Computed values

Task: estimate the HSE06@PBE result for TaIn2SbO8 (Cm).
Answer: theoretical E_gap 2.97 eV

Task: estimate the PET-MAD-S 1.6 (machine-learned potential) result for Al12SbP3As8 (Cm).
Answer: volume per atom 22.8 Å^3/atom

Q: What does PBE0 give for a neutral S-on-Se antisite in LuNaSSe (I41md) (32-atom cell)?
A: The theoretical largest E_g near the Fermi energy is 3.568 eV and the theoretical occupied-unoccupied gap is 3.568 eV.

Q: What does DFT (PBEsol) give for a (010)-oriented surface of Pd3Ir (P2_1/m) (5.8 Å thick film)?
A: The average distance from each atom to its closest neighbor is 2.632 angstrom, the film thickness (nucleus to nucleus) is 3.926 angstrom and the minimum nearest-neighbour distance is 2.551 angstrom.